Simulation summary

r2SCAN gives polar orthorhombic Hf0.5Zr0.5O2 (space group 29) with a cation-site Ge fraction of 6.25% ((111) epitaxial film, biaxial strain of -2%, alloy modelled by one Hf15Zr15Ge2O64 SQS, spatially uniform switching where the spacer layers turn polar and the polar layers turn into spacers) (remark: not checked against measurements) a switching barrier of 16.9 meV per formula unit, an energy of the reversed state relative to the start, with the dopants left in place of -0.4 meV per formula unit and a spontaneous polarization (half the charge switched along c) of 43.8 μC/cm².
LDA gives wurtzite GaN with B on 4.17% of the cation sites ((0001) film at +1% biaxial strain, one quasi-random Ga46B2N48 cell, lowest unconstrained path found for polarization reversal in 48 formula units) (remark: not checked against measurements) a switching barrier of 111.3 meV per formula unit.
r2SCAN gives wurtzite-type GaN with lanthanum substituted on 8.33% of the cation sites ((0001) thin film, in-plane biaxial strain +3%, one Ga44La4N48 quasirandom supercell, homogeneous ferroelectric switching along the path through the planar h-BN-like configuration) (remark: not checked against measurements) a switching barrier of 392.5 meV per formula unit, an energy of the reversed state relative to the start, with the dopants left in place of 1.4 meV per formula unit and a spontaneous polarization (half the charge switched along c) of 115.0 μC/cm².
PBEsol predicts that polar orthorhombic Hf0.5Zr0.5O2 (space group 29) with a cation-site Ce fraction of 6.25% ((001) film, +2% biaxial strain, one Hf15Zr15Ce2O64 SQS, lowest-barrier unconstrained switching path found, 32 f.u.) (remark: not checked against measurements; the path passes a structure below both polar states; its saddle is one of uniform reversal) has a switching barrier of 14.6 meV per formula unit.
PBEsol predicts that Sn-doped polar orthorhombic (Pca2_1) HfO2 with Sn on 3.12% of the cation sites and uncompensated vacancies on 1.56% of the O sites (cell relaxed to zero stress, single Hf31SnO63 SQS, all units switched together via the tetragonal structure) (remark: not checked against measurements) has a switching barrier of 71.3 meV per formula unit, an energy of the reversed state relative to the start, with the dopants left in place of 28.3 meV per formula unit and a spontaneous polarization (half the charge switched along c) of 50.1 μC/cm².
r2SCAN+rVV10 gives wurtzite-type AlN with gadolinium substituted on 33.3% of the cation sites ((0001) film, 0% biaxial strain, one Al32Gd16N48 SQS, lowest-barrier unconstrained switching path found, 48 f.u.) (remark: not checked against measurements) a switching barrier of 25.6 meV per formula unit.
r2SCAN+rVV10 gives polar orthorhombic (Pca21) Hf0.5Zr0.5O2 with Sc on 6.25% of the cation sites and compensating vacancies on 1.56% of the O sites ((001) film at 0% biaxial strain, one quasi-random Hf15Zr15Sc2O63 cell, uniform polarization reversal through the tetragonal structure) (remark: not checked against measurements) a switching barrier of 48.9 meV per formula unit, an energy of the reversed state relative to the start, with the dopants left in place of 6.3 meV per formula unit and a spontaneous polarization (half the charge switched along c) of 50.1 μC/cm².
PBEsol gives polar orthorhombic (Pca21) HfO2 with Ba on 3.12% of the cation sites and compensating vacancies on 1.56% of the O sites ((111) film at +3% biaxial strain, one quasi-random Hf31BaO63 cell, uniform polarization reversal with the polar and spacer layers swapping roles) (remark: not checked against measurements) a switching barrier of 47.2 meV per formula unit, an energy of the reversed state relative to the start, with the dopants left in place of 11.6 meV per formula unit and a spontaneous polarization (half the charge switched along c) of 41.2 μC/cm².
r2SCAN+rVV10 predicts that wurtzite Al0.67Sc0.33N:Ca (6.25% of cation sites) with compensating N vacancies (2.08% of N sites) (fully relaxed, one Al29Sc16Ca3N47 SQS, uniform switching through the layered hexagonal (P6_3/mmc) structure) (remark: not checked against measurements) has a switching barrier of 71.8 meV per formula unit, an energy of the reversed state relative to the start, with the dopants left in place of 25.2 meV per formula unit and a spontaneous polarization (half the charge switched along c) of 93.5 μC/cm².
PBEsol predicts that polar orthorhombic (space group No. 29) Hf0.5Zr0.5O2 co-substituted with La (6.25% of cation sites) and Sc (6.25% of cation sites) plus compensating O-site vacancies (3.12% of O sites) (stress-free, single Hf14Zr14La2Sc2O62 special quasirandom structure, lowest-barrier path found without constraints for polarization reversal in 32 formula units) (remark: not checked against measurements; the polar phase is strongly distorted) has a switching barrier of 77.0 meV per formula unit.
HSE06 on r2SCAN+rVV10 geometries gives wurtzite AlN with Ca on 4.17% of the cation sites and Hf on 4.17% of the cation sites (stress-free, one quasi-random Al44Ca2Hf2N48 cell, lowest unconstrained path found for polarization reversal in 48 formula units) (remark: not checked against measurements) a switching barrier of 76.5 meV per formula unit.
HSE06 on r2SCAN+rVV10 geometries predicts that wurtzite-type Al0.83Sc0.17N with gallium substituted on 33.3% of the cation sites (stress-free, single Al24Ga16Sc8N48 special quasirandom structure, lowest-barrier path found without constraints for polarization reversal in 48 formula units) (remark: not checked against measurements) has a switching barrier of 88.4 meV per formula unit.